## AgHfIrS4 (Ima2, no. 46)
r2SCAN+rVV10 results
ρ: 7.37 g cm⁻³
cohesive energy E_c: 5.21 eV/atom

## Sr2YPaO6 (P21/c, no. 14)
DFT-r2SCAN results
ρ: 6.31 g cm⁻³
energy relative to competing phases: -27 meV per atom
cohesive energy E_c: 6.76 eV/atom

## MgZnSe4 (P21/c)
DFT-r2SCAN results
ρ: 5.16 g cm⁻³
energy relative to competing phases: 71 meV per atom
cohesive energy E_c: 2.92 eV/atom

## RuOF2 (Cc, no. 9)
DFT-r2SCAN results
ρ: 5.41 g cm⁻³
energy relative to competing phases: -4 meV per atom
cohesive energy E_c: 4.38 eV/atom

## Rb3Ba2La3Pt4Zn4C12 (P-3m1, no. 164)
r2SCAN+rVV10 results
ρ: 6.00 g cm⁻³
energy relative to competing phases: 27 meV per atom
cohesive energy E_c: 5.54 eV/atom
DOS at the Fermi level: 0.43 per eV per atom

## KCu2PS4 (Pmn21, no. 31)
DFT-r2SCAN results
ρ: 2.89 g cm⁻³
energy relative to competing phases: 65 meV per atom
cohesive energy E_c: 3.56 eV/atom

## CuGaTeS (Cc, no. 9)
DFT-r2SCAN results
ρ: 5.38 g cm⁻³
energy relative to competing phases: 40 meV per atom
cohesive energy E_c: 3.47 eV/atom

## MoNi20Zn2B6 (F-43m, no. 216)
DFT-r2SCAN results
ρ: 8.64 g cm⁻³
energy relative to competing phases: 3 meV per atom
cohesive energy E_c: 5.04 eV/atom
DOS at the Fermi level: 0.53 per eV per atom

## Ti3Au2B4 (P-3m1, no. 164)
DFT-r2SCAN results
ρ: 9.30 g cm⁻³
cohesive energy E_c: 5.88 eV/atom
DOS at the Fermi level: 0.337 per eV per atom

## CuGa2AsSe2 (I-4m2, no. 119)
DFT-r2SCAN results
ρ: 5.45 g cm⁻³
energy relative to competing phases: 12 meV per atom
cohesive energy E_c: 3.44 eV/atom

## BeWN2 (R3m)
DFT-r2SCAN results
ρ: 10.34 g cm⁻³
energy relative to competing phases: -89 meV per atom
cohesive energy E_c: 6.25 eV/atom

## Cu16Cd8GeSi8Te7S24 (Cm, no. 8)
r2SCANh results
ρ: 4.79 g cm⁻³
energy relative to competing phases: 80 meV per atom

## WO3 (tungsten(VI) oxide) (Ima2, no. 46)
DFT-r2SCAN results
ρ: 7.07 g cm⁻³
energy relative to competing phases: 11 meV per atom
cohesive energy E_c: 6.43 eV/atom
lab value: WO3 (P21/c): density 7.16 g/cm³ (specific gravity), cohesive energy 2439.8 kJ/mol (enthalpy of atomisation at 298.15 K)

## MnTa3N4 (Cmcm, no. 63)
r2SCAN+rVV10 results
ρ: 12.95 g cm⁻³
cohesive energy E_c: 7.16 eV/atom
DOS at the Fermi level: 0.142 per eV per atom

## Hf2Nb2C3As (P63/mmc, no. 194)
DFT-r2SCAN results
ρ: 10.16 g cm⁻³
energy relative to competing phases: 26 meV per atom
cohesive energy E_c: 7.33 eV/atom
DOS at the Fermi level: 0.53 per eV per atom

## ZnV3O8 (C2/m)
r2SCAN+U results
ρ: 3.89 g cm⁻³
energy relative to competing phases: 2 meV per atom

## Li4FeNb3O12 (R3, no. 146)
DFT-r2SCAN results
ρ: 4.56 g cm⁻³
energy relative to competing phases: 41 meV per atom
cohesive energy E_c: 5.67 eV/atom

## Ba6CaI2F12 (P-6, no. 174)
DFT-r2SCAN results
ρ: 5.32 g cm⁻³
cohesive energy E_c: 5.16 eV/atom

## claudetite (arsenic(III) oxide)
r2SCAN+rVV10 results
ρ: 4.30 g cm⁻³
energy relative to competing phases: -129 meV per atom
cohesive energy E_c: 4.21 eV/atom
lab value: density 4020 kg/m³ (monoclinic (claudetite II)), cohesive energy 4.1007 eV per atom (claudetite, 0 K)

## CaCu2 (Imma, no. 74)
DFT-r2SCAN results
ρ: 5.09 g cm⁻³
cohesive energy E_c: 3.38 eV/atom
DOS at the Fermi level: 0.364 per eV per atom

## NiTi11O24 (C2/m, no. 12)
r2SCAN+U results
ρ: 4.34 g cm⁻³
energy relative to competing phases: 40 meV per atom

## Ni8C (C2/m, no. 12)
DFT-PBEsol results
ρ: 8.82 g cm⁻³
energy relative to competing phases: 87 meV per atom
DOS at the Fermi level: 1.28 per eV per atom

## Eu3GaO (P4/mbm)
DFT-r2SCAN results
ρ: 7.39 g cm⁻³
energy relative to competing phases: 16 meV per atom
cohesive energy E_c: 3.90 eV/atom
DOS at the Fermi level: 1.17 per eV per atom

## GdSc15O24 (R-3)
DFT-r2SCAN results
ρ: 4.17 g cm⁻³
energy relative to competing phases: 14 meV per atom
cohesive energy E_c: 7.15 eV/atom